First-principles data

Q: What does r2SCAN give for Ba2Sr8Ni in P-1, #2?
A: The field gradient Vzz (Ba) is 2.41 ×10²¹ V/m², the field gradient's asymmetry (Ba) is 0.37, the quadrupole coupling size (Ba) is 13.7 MHz, the highest NQR line (Ba) is 7.03 MHz, the field gradient Vzz (Ni) is -0.63 ×10²¹ V/m² and the field gradient's asymmetry (Ni) is 0.31.

Task: estimate the r2SCAN result for Ca2NiRhSn4 in Amm2, #38.
Answer: field gradient Vzz (Ni) 2.20 ×10²¹ V/m², field gradient's asymmetry (Ni) 0.39, quadrupole coupling size (Ni) 8.63 MHz, highest NQR line (Ni) 4.42 MHz, field gradient Vzz (Rh) -3.92 ×10²¹ V/m² and field gradient's asymmetry (Rh) 0.87